Calculated properties

Within r²SCAN+rVV10//rev-vdW-DF2, the reaction Mo((CH3)3CN)2(N(CH3)2)2* → Mo((CH3)3CN)(N(CH3)2)2* + (CH3)3CN* on Mo(321) precovered with 7.8 O per nm² (1.67 nm² cell) (remark: the same calculation in rev-vdW-DF2 missed its lab check on clean surfaces' barriers; the layer rearranges into a higher form than its reference, and a lower one may exist; it may split as it lands) is found to have an activation barrier from the adsorbed reactant of 0.57 eV. Within LAK on r²SCAN geometries, an O atom (bonded to 2 In and 2 Zn at 1.92 to 2.28 Å) in In-Zn-O in the amorphous phase (In:Zn at. ratio 1:3) (defect-free, quenched sample 6) (remark: such values missed their lab check; a learned potential made the glass) is found to have a quadrupole coupling C_Q of ¹⁷O of -2.37 MHz. V at the coincidence interface of Rh(111) with Al-terminated α-Al2O3(0001) (substituting on the most compressed Rh site, one solute atom per 0.75 nm², matched at 3:1 surface cells, rotated by 30°, Al2O3 strained by -2.2% and -2.2%) was studied in r²SCAN (remark: not checked against measurements; an idealized interface, with no sites tried inside the Al2O3; the cell's two interfaces act on each other across the thin layer; the host has moments that may be an artifact), where its segregation energy from a substitutional site in bulk Rh (negative if bound) equals 0.14 eV. Within rev-vdW-DF2, the reaction SiH2Cl2* → SiHCl2* + H* on Si-terminated PtSi(011) (axes b < a < c) precovered with 3.8 CH3 per nm² (1.58 nm² cell) (remark: not checked against measurements) is found to have a reaction energy (each species adsorbed separately) of -1.28 eV. Within binary-encounter-Bethe (BEB) theory on G0W0 levels//ωB97X-D3(BJ), gaseous Co(CO)(NO) (name: carbonyl(nitrosyl)cobalt) (remark: not checked against measurements; spin-contaminated) is found to have an electron-impact ionization rate coefficient (Maxwellian electrons, kT = 2 eV) of 4.2e-16 m³/s, an electron-impact ionization rate coefficient (Maxwellian electrons, kT = 3 eV) of 2.6e-15 m³/s, an electron-impact ionization rate coefficient (Maxwellian electrons, kT = 5 eV) of 1.4e-14 m³/s and an electron-impact ionization rate coefficient (Maxwellian electrons, kT = 10 eV) of 6.6e-14 m³/s. Within r²SCAN+rVV10, the reaction O-H* + Ti(NMe2)4 → O-Ti(NMe2)3* + HNMe2 (first ligand exchange) on GaAs(110) surface with every top-layer Ga capped by one OH and every top-layer As capped by one H (1.35 nm² cell) (remark: this method missed its lab check on barriers) is found to have an activation barrier (from the adsorbed state) of 0.24 eV, a transition-state energy (relative to the separated reactants) of -0.79 eV and a reverse barrier (from the adsorbed products) of 0.75 eV. Al(NH2)2Cl + NH3 → Al(NH2)3 + HCl (gas-phase protonolysis) was studied in PW6B95-D3(BJ)//ωB97X-D3(BJ), where its reaction enthalpy at 298 K equals 81.9 kJ/mol. an adlayer of MoCp on Si-terminated Mo5Si3(110) (1.68 nm² cell) was studied in RPBE//rev-vdW-DF2 (remark: not checked against measurements; at best metastable in rev-vdW-DF2; a forced packing, past saturation), where its mean formation energy per adsorbate (5.4 per nm², against Mo(s), CH4(g) and H2(g)) equals 7.51 eV. The H_i–Ca_Ga complex in wurtzite GaN (charge 0, atom: N with 1 H at 1.02 Å, 3 Ga at 2.00 to 2.01 Å and 1 Ca at 2.28 Å, 1.0 Å from the defect) was studied in r²SCAN ΔSCF (remark: such values missed their lab check), where its core-level N 1s binding-energy shift (relative to the perfect crystal) equals 0.94 eV, its initial-state part of the N 1s shift (relative to the perfect crystal) equals 0.55 eV and its final-state (screening) part of the N 1s shift (relative to the perfect crystal) equals 0.39 eV. Within TASK, oxygen vacancy near the a-La2O3/a-SiO2 interface (0.5 Å into the amorphous La2O3 from interface 1) (remark: one site in one model; the same calculation in HSE06 missed its lab check) is found to have a transition level above valence band of amorphous La2O3 (+1/0) of 2.27 eV. The Ga_Al–Cl_O complex in α-Al2O3 in No. 167 (charge +1, atom: Cl with 3 Al at 2.13 to 2.25 Å, 1 Ga at 2.30 Å and 7 O at 2.68 to 2.75 Å, part of the defect) was studied in r²SCAN ΔSCF (remark: such values missed their lab check, which had only other elements), where its core-level Cl 2p binding-energy shift (relative to Cl on O's site at charge +1) equals -0.10 eV, its initial-state part of the Cl 2p shift (relative to Cl on O's site at charge +1) equals -0.02 eV and its final-state (screening) part of the Cl 2p shift (relative to Cl on O's site at charge +1) equals -0.08 eV. the gas-phase dissociation Y(NH2)(OiPr)2⁻ → Y(OiPr)2⁻ + NH2 was studied in ωB97M-V//ωB97X-D3(BJ) (remark: not checked against measurements), where its dissociation energy at 0 K equals 3.58 eV.